Computed values

## CuFeSc₄ in P4/mmm
DFT (r2SCAN) results
atomic volume: 19.9 Å3/atom

## AgGa3Al12 in P4/mmm
DFT (r2SCAN) results
atomic volume: 16.7 Å3/atom

## Os₂BiO₆ in C2/c
DFT (r2SCAN) results
atomic volume: 11.9 Å3/atom

## Sn₂NiMg₂ in I4₁/amd
DFT (r2SCAN) results
atomic volume: 21.0 Å3/atom

## K2AgCuF6 in Fm-3m
r2SCAN+U results
atomic volume: 14.6 Å3/atom

## Au₂K₃CsH₆ in P3̄m1
DFT (r2SCAN) results
atomic volume: 23.6 Å3/atom

## Zn₁₆AuLa₂ in R3m
DFT (r2SCAN) results
atomic volume: 16.4 Å3/atom

## Y3Zr3NiTe2 in P-62m
DFT (r2SCAN) results
atomic volume: 24.2 Å3/atom

## NiSrSiN in P4/nmm
DFT (r2SCAN) results
atomic volume: 15.5 Å3/atom

## SnH₃F₉ in Cc
r2SCAN+rVV10 results
atomic volume: 11.3 Å3/atom

## PaKRb₂I₈ in P1̄
r2SCAN+rVV10 results
atomic volume: 45.9 Å3/atom

## IrInSe₃ in C2
r2SCAN+rVV10 results
atomic volume: 23.6 Å3/atom